hexagonal tantalum iron arsenide (Ta₆FeAs₂) in P6̄2m, No. 189 | r2SCAN | NN Ta–Fe separation: 2.45 Å | NN Ta–As separation: 2.70 Å
triclinic K₂B₁₂F₁₂·4H₂O in P1̄, No. 2 | r2SCAN | NN H–O separation: 0.96 Å | NN B–F separation: 1.38 Å | NN K–O separation: 2.66 Å
hexagonal ytterbium cobalt phosphide (Yb₂Co₁₂P₇) in P6̄, No. 174 | r2SCAN | NN Co–P separation: 2.12 Å | NN Yb–P separation: 2.77 Å
monoclinic cesium lanthanum fluoride (Cs₃LaF₆) in C2/m, No. 12 | r2SCAN | NN La–F separation: 2.33 Å | NN Cs–F separation: 2.91 Å
tetragonal yttrium aluminum selenide (Y₅AlSe₄) in I4/m, No. 87 | r2SCAN | NN Y–Al separation: 2.88 Å | NN Y–Se separation: 2.90 Å
SrRh4Sb12 in Im-3 | r2SCAN | NN Rh–Sb separation: 2.65 Å | NN Sr–Sb separation: 3.53 Å
orthorhombic ScAuBaTe₂Se in Cmcm, No. 63 | r²SCAN+rVV10 | NN Au–Se separation: 2.64 Å | NN Au–Te separation: 2.70 Å | NN Sc–Se separation: 2.89 Å | NN Ba–Se separation: 3.30 Å
tetragonal nickel rhodium germanide (Ni₂RhGe) in P4/mmm, No. 123 | r2SCAN | closest Ni–Ni contact distance: 2.55 Å | NN Rh–Ge separation: 2.55 Å
monoclinic C₁₁H₁₃BrN₂O₂ in P2₁, No. 4 | r²SCAN+rVV10 | NN H–Br separation: 2.15 Å
hexagonal ordered SrTe₀.₅S₀.₅ in P6₃/mmc, No. 194 | r²SCAN+rVV10 | NN Sr–S separation: 3.06 Å | NN Sr–Te separation: 3.29 Å
cubic iron niobium silicide (Fe₂NbSi) in Fm3̄m, No. 225 | r2SCAN | NN Fe–Nb separation: 2.53 Å | NN Fe–Si separation: 2.53 Å
rhombohedral Lu₆IO₁₂ in R3̄, No. 148 | r2SCAN | NN I–O separation: 2.01 Å | NN Lu–O separation: 2.15 Å
cubic potassium thallium rhodium fluoride (K₂TlRhF₆) in Fm3̄m, No. 225 | r2SCAN | NN Rh–F separation: 1.98 Å | NN Tl–F separation: 2.53 Å | NN K–F separation: 3.21 Å
tetragonal U-Ru-Zn compound URu₂Zn in P4/mmm, No. 123 | r2SCAN | NN Ru–Zn separation: 2.75 Å | NN U–Ru separation: 2.75 Å
monoclinic sodium silver hafnium fluoride (NaAg₂HfF₈) in P2/m, No. 10 | r²SCAN+rVV10 | NN Hf–F separation: 1.99 Å | NN Ag–F separation: 2.16 Å | NN Na–F separation: 2.18 Å
tetragonal calcium palladium arsenide (CaPd₂As₂) in P4/nmm, No. 129 | r2SCAN | NN Pd–As separation: 2.43 Å | NN Ca–As separation: 3.28 Å
CuFeAsO6 in C2/c | r²SCAN+U | NN Fe–O separation: 1.81 Å | NN As–O separation: 1.82 Å | NN Cu–O separation: 2.00 Å
orthorhombic zinc chromium rhodium oxide (ZnCrRhO₄) in Imma, No. 74 | r²SCAN+U | NN Zn–O separation: 1.97 Å | NN Cr–O separation: 1.99 Å | NN Rh–O separation: 2.04 Å
triclinic KHSe₃ in P1̄, No. 2 | r²SCAN+rVV10 | NN H–Se separation: 1.48 Å | closest Se–Se contact distance: 2.40 Å | NN K–Se separation: 3.25 Å
orthorhombic Sr-Rh-Ga compound SrRhGa₄ in Pmma, No. 51 | r2SCAN | NN Rh–Ga separation: 2.36 Å | NN Sr–Rh separation: 3.12 Å
orthorhombic Pd-Ga-Sn compound Pd₄GaSn in Pnma, No. 62 | r2SCAN | NN Pd–Ga separation: 2.50 Å | NN Pd–Sn separation: 2.60 Å
monoclinic rubidium cobalt platinum sulfide (Rb₂CoPt₂S₄) in C2/m, No. 12 | r²SCAN+rVV10 | NN Co–S separation: 2.23 Å | NN Pt–S separation: 2.35 Å | NN Rb–S separation: 3.39 Å
Ca2La3Mg2 in Cmmm | r2SCAN | NN Ca–Mg separation: 3.42 Å | NN La–Mg separation: 3.44 Å | closest La–La contact distance: 3.69 Å
rhombohedral Sr-Ni-Cu-In compound SrNiCuIn in R3m, No. 160 | r2SCAN | NN Ni–In separation: 2.56 Å | NN Cu–In separation: 2.60 Å | NN Sr–Ni separation: 2.92 Å
rhombohedral AgSb₂TeS₃ in R3̄m, No. 166 | r²SCAN+rVV10 | NN Ag–S separation: 2.45 Å | NN Sb–S separation: 2.69 Å | NN Ag–Te separation: 2.96 Å
tetragonal terbium platinum silicide (TbPt₂Si₂) in I4/mmm, No. 139 | r2SCAN | closest Si–Si contact distance: 2.33 Å | NN Pt–Si separation: 2.45 Å | NN Tb–Si separation: 3.17 Å
Bi2BrF5 in Immm | r2SCAN | NN Bi–F separation: 2.20 Å | NN Bi–Br separation: 3.18 Å
monoclinic CuBa₃Sb₂O₉ in C2/m, No. 12 | r²SCAN+U | NN Sb–O separation: 1.94 Å | NN Cu–O separation: 1.98 Å | NN Ba–O separation: 2.82 Å
monoclinic cerium yttrium plutonium selenide (CeY₂PuSe₄) in P2/m, No. 10 | r2SCAN | NN Y–Se separation: 2.87 Å | NN Pu–Se separation: 2.98 Å | NN Ce–Se separation: 3.00 Å
orthorhombic cerium iridium copper silicide (Ce₃Ir₂Cu₂Si₄) in Immm, No. 71 | r2SCAN | NN Cu–Si separation: 2.35 Å | NN Ir–Si separation: 2.42 Å | NN Ce–Cu separation: 3.13 Å | NN Ce–Si separation: 3.13 Å
rhombohedral K₂Pb(OH)₆ (potassium hexahydroxoplumbate(IV)) in R3̄, No. 148 | r2SCAN | NN O–H separation: 0.98 Å | NN Pb–O separation: 2.18 Å | NN K–O separation: 2.80 Å
CoPd in P4/mmm | r2SCAN | closest Co–Co contact distance: 2.64 Å | closest Pd–Pd contact distance: 2.64 Å